Calculated properties

1. sapphire (alumina), Mg-Ge pair (Mg_Al–Ge_Al), charge +1, spin 1/2, about C1 symmetry, nucleus: Mg with 6 O at 1.93 to 2.11 Å, part of the defect, 2.01 Å from the atom with the most spin: HSE06 (remark: HSE06, which gave the structure, may spread the hole too far; the isotropic part lacks core polarization) principal value of A(²⁵Mg) with the lowest magnitude 0.99 MHz, ²⁵Mg HFC principal component Aii (middle in magnitude) 2.53 MHz, largest-magnitude ²⁵Mg A-tensor eigenvalue 2.54 MHz